adsorbate-free (111) surface of CoSi2 with Si/Co/Si as its top three atomic layers, surface Co atom (bonded to H and 7 Si; 0.5 Å below the adsorbate-free surface's top heavy atom) beside reacted SiH3(NEt2) (split into C4H12NSi (on Co and Si) and H (on Co and Si)), areal coverage of 0.91 per square nanometer | r²SCAN ΔSCF on r²SCAN+rVV10 geometries (remark: its lab check passed, but had no case like this; its calibration, in a metal, may not carry over; other products may be lower) | Co 2p3/2 core-electron binding energy (CEBE) from EF on a scale anchored to one measured line 778.46 eV
clean Co(0001), surface Co atom (bonded to 9 Co, and to Cl of the adsorbate; level with the adsorbate-free surface's top heavy atom; one of 3 alike) beside reacted MoO2Cl2 (split into ClMoO2 (on Co) and Cl (on Co)), areal coverage of 1.19 per square nanometer | r²SCAN ΔSCF on r²SCAN+rVV10 geometries (remark: its lab check passed, but had no case like this; its calibration, in a metal, may not carry over; other products may be lower; about the mean of a spin-split line) | Co 2p3/2 core-electron binding energy (CEBE) from EF on a scale anchored to one measured line 778.26 eV